First-principles data

r²SCAN gives the (001) surface of Pb3Pt2Sn3O16 (P2) a surface energy of 1.54 J/m2.

r²SCAN gives a (211) slab of Au2TiAl (#225) a surface energy of 1.32 J/m2.

r²SCAN predicts that a (111) slab of OsGaAl (#43) (remark: may be polar) has a surface energy of 2.07 J/m2.

r²SCAN gives a (11-23) slab of Laves phase Mg2Cu3Si a surface energy of 1.44 J/m2.

r²SCAN+rVV10 gives a (0001) slab of GaAsSe3 (#156) a surface energy of 0.13 J/m2.

r²SCAN predicts that a (-221) slab of Ca7In2O10 (#2) has a surface energy of 0.81 J/m2.

r²SCAN+rVV10 predicts that the (011) surface of Ba2BiAlS5 (Pnma) has a surface energy of 0.42 J/m2.

r²SCAN gives a (110) slab of GeSi3 (#115) a surface energy of 1.56 J/m2.

LDA gives a (211) slab of LaPt3Se4 (#223) a surface energy of 0.80 J/m2.

PBEsol predicts that a (111) slab of Ti3Ir2AlO (#227) has a surface energy of 2.34 J/m2.

r²SCAN gives a (0001) slab of Mo6N7 (#186) a surface energy of 1.33 J/m2.

r²SCAN predicts that a (12-2) slab of RbZr2S4 (#11) has a surface energy of 0.38 J/m2.

r²SCAN predicts that a (0001) slab of Ni3Ga2Te2 (#166) (NM calculation) has a surface energy of 0.10 J/m2.

r²SCAN+rVV10 gives a (20-1) slab of Rb2VSe3 (#12) a surface energy of 0.26 J/m2.

r²SCAN gives a (112) slab of orthorhombic lanthanum lutetium oxide a surface energy of 1.20 J/m2.

r²SCAN+rVV10 predicts that a (11-23) slab of Mg8InBi6 (#148) has a surface energy of 0.47 J/m2.